compound, space group, theory, thermal pressure coefficient along the a axis at room temperature [MPa/K], thermal pressure coefficient along the b axis at room temperature [MPa/K], temperature derivative of thermal pressure in the c direction at room temperature [MPa/K]
ordered Sn0.125Ge0.875Te, R3m, r²SCAN+rVV10, 2.1, 2.1, 1.0
orthorhombic YF3, -, r2SCAN, 5.0, 4.6, 4.8
CaRh2Ge2, I4/mmm, r2SCAN, 3.6, 3.6, 3.3
LaMgPd, P-62m, r2SCAN, 2.7, 2.7, 2.9
Ta2GaC MAX phase, -, r2SCAN, 4.1, 4.1, 4.2
alpha-WB, I41/amd, r2SCAN, 5.9, 5.9, 5.4
Hf3Ni2Si3, Cmcm, r2SCAN, 4.5, 3.2, 5.0
Hf2ZrN2, R-3m, r2SCAN, 4.0, 4.0, 4.0
In2GeSe, I-42d, r²SCAN+rVV10, 1.0, 1.0, 1.0
Hf5Al2C3, R-3m, r2SCAN, 3.1, 3.1, 3.0
MnP-type NiSi, Pnma, r2SCAN, 5.7, 4.1, 5.0
Zr3AlN, Cmcm, r2SCAN, 2.7, 3.1, 2.8